First-principles data

1. bare β-Ga2O3(010), surface Ga atom (bonded to 5 O; 1.7 Å below the adsorbate-free surface's top heavy atom) beside reacted SiF4 (split into F3Si (on Ga and O) and F (on Ga)), coverage 0.73 per nm²: HSE06 ΔSCF on r2SCAN+rVV10 geometries (remark: its lab check passed, but had no case like this; the surface is metastable, as it has a lower form; its calibration, in a metal, may not carry over; other products may be lower) Ga 2p3/2 BE (vs. E<sub>vac</sub> of the adsorbate-free surface, one-point calibration to experiment) 1124.03 eV
2. bare (0001) face of beta-Si<sub>3</sub>N<sub>4</sub>, Ga atom (in C2H5Ga; bonded to C, and to 3 N of the surface) of reacted GaEt3 (split into C2H5Ga (on N) and 2 × C2H5 (on Si)), surface coverage 0.67 nm⁻²: PBEsol ΔSCF on r2SCAN+rVV10 geometries (remark: its lab check passed, but had no case like this; the surface is metastable, as it has a lower form; its calibration, in a metal, may not carry over; other products may be lower) Ga 2p3/2 BE (vs. E<sub>vac</sub> of the adsorbate-free surface, one-point calibration to experiment) 1122.82 eV
3. pristine In<sub>0.5</sub>Ga<sub>0.5</sub>As(110), surface Ga atom (bonded to 3 As, and to As of the adsorbate; 0.6 Å below the adsorbate-free surface's top heavy atom) beside intact adsorbed AsH3, surface coverage 0.69 nm⁻²: HSE06 ΔSCF on r2SCAN+rVV10 geometries (remark: its lab check passed, but had no case like this; the alloy is an ordered stand-in; its calibration, in a metal, may not carry over) Ga 2p3/2 BE (vs. E<sub>vac</sub> of the adsorbate-free surface, one-point calibration to experiment) 1121.93 eV
4. pristine GaN(10-10), surface Ga atom (bonded to 3 N, and to O of the adsorbate; 0.1 Å below the adsorbate-free surface's top heavy atom) beside intact adsorbed MeOH, surface coverage 1.01 nm⁻²: HSE06 ΔSCF on r2SCAN+rVV10 geometries (remark: its lab check passed, but had no case like this; its calibration, in a metal, may not carry over; at best metastable, as a reacted form is lower) Ga 2p3/2 BE (vs. E<sub>vac</sub> of the adsorbate-free surface, one-point calibration to experiment) 1122.07 eV